An O atom (bonded to 2 Si at 1.64 Å with an angle of 123°; 5.3 Å from the defect's centre; 3.8 Å into the amorphous SiO2 from the interface) at interstitial H (charge +1; at the interface) in a stack of nitrided SiO2 on 4H-SiC(11-20) was studied in HSE06 ΔSCF (remark: atoms' shifts narrowly missed their lab check; one small model of the interface), where its core-level O 1s binding-energy shift (relative to the mean line inside the amorphous SiO2 without the defect) equals 0.48 eV.
Within r2SCAN ΔSCF, a N dopant on an O site neighboring a F dopant on an O site in hexagonal La2O3 in P-3m1, #164 (charge 0, on the O site with 6 La at 2.73 Å and the O site with 4 La at 2.37 to 2.45 Å, atom: O with 4 La at 2.31 to 2.46 Å, 4.9 Å from the defect) (remark: such values missed their lab check) is found to have a core-level O 1s binding-energy shift (relative to the same site in the perfect crystal) of 0.12 eV, a core-level O 1s binding-energy shift (relative to the mean over O's sites in the perfect crystal) of 0.25 eV, an initial-state part of the O 1s shift (relative to the same site in the perfect crystal) of 0.09 eV and a final-state (screening) part of the O 1s shift (relative to the same site in the perfect crystal) of 0.03 eV.
An O atom (bonded to 1 O at 1.44 Å and 3 Hf at 2.30 to 2.32 Å; 1.4 Å from the defect's centre; 3.2 Å into the amorphous HfO2 from the interface) at an O dangling bond (backed by one Hf) (charge +1; 2.5 Å into the amorphous HfO2 from the interface) in a stack of amorphous HfO2 film on a monolayer of WS2 was studied in HSE06 ΔSCF on HSE06+D3(BJ) geometries (remark: atoms' shifts narrowly missed their lab check; one small model of the interface; atoms move off their sites), where its core-level O 1s binding-energy shift (relative to the same atom without the defect) equals 3.12 eV.
Within r2SCAN ΔSCF on r2SCAN+rVV10 geometries, an O atom (bonded to C, and to Si of the surface; accepting an H bond from O) of intact adsorbed MeCHO on amorphous Si2N2O with 1.7 NH2, 3.4 OH and 3.4 NH per nm² (coverage 0.85 per nm²) (remark: not checked against measurements; one small patch, and a learned potential made the glass; the surface is metastable, as it has a lower form; at best metastable, as a reacted form is lower) is found to have a core-level O 1s binding-energy shift (relative to O bonded to C in gaseous MeCHO) of -1.45 eV, an initial-state part of the O 1s shift (relative to O bonded to C in gaseous MeCHO) of 0.21 eV and a final-state (screening) part of the O 1s shift (relative to O bonded to C in gaseous MeCHO) of -1.66 eV.
A Si dopant on a Ga site neighboring a Ca dopant on a Ga site in monoclinic Ga2O3 (charge 0, on the Ga site with 6 O at 1.94 to 2.07 Å and the Ga site with 4 O at 1.84 to 1.87 Å, atom: O with 1 Si at 1.61 Å, 1 Ga at 1.85 Å and 1 Ca at 2.23 Å, 1.6 Å from the defect) was studied in r2SCAN ΔSCF (remark: such values missed their lab check), where its core-level O 1s binding-energy shift (relative to the same site in the perfect crystal) equals 0.46 eV, its core-level O 1s binding-energy shift (relative to the mean over O's sites in the perfect crystal) equals 0.58 eV, its initial-state part of the O 1s shift (relative to the same site in the perfect crystal) equals -0.06 eV and its final-state (screening) part of the O 1s shift (relative to the same site in the perfect crystal) equals 0.52 eV.
An O atom (bonded to H and C; donating an H bond to O) of intact adsorbed 2,2,6,6-tetramethyl-3,5-heptanedione (enol) on O(2×2)/Ru(0001) surface with hcp-site O at 1/4 ML coverage (surface concentration Γ = 0.57 nm⁻²) was studied in PBEsol ΔSCF on r2SCAN+rVV10 geometries (remark: not checked against measurements), where its core-level O 1s binding-energy shift (relative to O bonded to H and C in gaseous Hthd, after adding the adsorbate-free surface's work function) equals -0.38 eV.
Within r2SCAN ΔSCF on r2SCAN+rVV10 geometries, an O atom (bonded to C; accepting an H bond from O) of intact adsorbed hexafluoroacetylacetone (enol) on clean Cu2O(111) (surface concentration Γ = 0.81 nm⁻²) (remark: not checked against measurements; another termination may be more stable; the surface is metastable, as it has a lower form; includes a rearrangement of the slab; at best metastable, as a reacted form is lower; less sure, as electrons probably drifted into a level that the hole pulls down) is found to have a core-level O 1s binding-energy shift (relative to O bonded to C in gaseous Hhfac) of -2.68 eV and a final-state (screening) part of the O 1s shift (relative to O bonded to C in gaseous Hhfac) of -1.91 eV.
Within LAK ΔSCF on r2SCAN geometries, an O atom (neighbours Ga at 1.86 Å (which has 4 O), Ga at 1.93 Å (5 O), In at 2.06 Å (5 O); 3.76 Å from the defect) at an O vacancy (charge 0; the missing O was bonded to 3 Ga; nearest metals Ga at 1.5 Å, Ga at 1.6 Å, Ga at 2.3 Å, In at 3.5 Å and Ga at 3.7 Å) in amorphous In-Ga oxide (In:Ga = 1:5) (remark: not checked against measurements; a learned potential made the glass) is found to have a core-level O 1s binding-energy shift (relative to its element's mean in the defect-free film) of -0.27 eV.